Simulation summary

formula  symmetry  case  method  result  experiment
KLa₂PTe₂  P-3m1, No. 164  -  r2SCAN+rVV10  density 4.88 g/cc; ΔE vs. competing phases 36 meV atom⁻¹; cohesive energy per atom 4.72 eV atom⁻¹  -
MgBe₃Te₄  Pmn2₁, No. 31  -  r2SCAN meta-GGA  total magnetic moment per atom 0.00 μB/atom  -
Y₅Ru₄Te₅  P4/n, No. 85  -  r2SCAN+rVV10  modulus of rigidity (G) 40 GPa; Young's modulus E 106 GPa  -
Lu₂Mg₃Pb₃  P6₃/mcm, No. 193  -  r2SCAN meta-GGA  density 8.13 g/cc; ΔE vs. competing phases 46 meV atom⁻¹; cohesive energy per atom 3.10 eV atom⁻¹; total density of states (TDOS) at EF 0.15 per eV per atom  -
Mn2Ni4InGa  P4/mmm  -  r2SCAN meta-GGA  volume per atom 12.8 A^3/atom  -
molybdenum(VI) oxide  C2, No. 5  -  r2SCAN meta-GGA  density 4.02 g/cc; cohesive energy per atom 5.54 eV atom⁻¹  MoO3 (orthorhombic, Pnma): density = 4.6 g/cm³; MoO3 (rhombic, Pnma): cohesive energy = 5.5367 eV per atom (0 K)
UMnPt₆  P4/mmm, No. 123  (201) surface plane  RPBE  hydrogen adsorption energy calculated with the RPBE functional -0.39 eV; sulfur adsorption energy calculated with the RPBE functional -1.27 eV; difference in energy of adsorption (H minus S) at the GGA-RPBE level 0.88 eV  -
PtGe₂O₆  P4₂/mnm, No. 136  -  r2SCAN meta-GGA  density 8.18 g/cc; ΔE vs. competing phases 2 meV atom⁻¹; cohesive energy per atom 4.81 eV atom⁻¹  -
indium monoxide  I4/mmm, No. 139  (101) surface plane  r2SCAN+rVV10  ionization potential (semilocal DFT) 5.31 eV; E_vac − E_CBM (semilocal DFT) 4.32 eV  -
Nd₁₁As₁₁Se₁₀  C2/m, No. 12  -  r2SCAN+rVV10  density 6.78 g/cc; ΔE vs. competing phases 24 meV atom⁻¹; total density of states (TDOS) at EF 0.05 per eV per atom  -
BaPd₂Sn  P6₃/mmc, No. 194  -  r2SCAN meta-GGA  volume per atom 26.0 A^3/atom  -
KIr4Zn2As2  P4/mmm  -  r2SCAN meta-GGA  density 11.18 g/cc; ΔE vs. competing phases 101 meV atom⁻¹; cohesive energy per atom 4.53 eV atom⁻¹; total density of states (TDOS) at EF 0.42 per eV per atom  -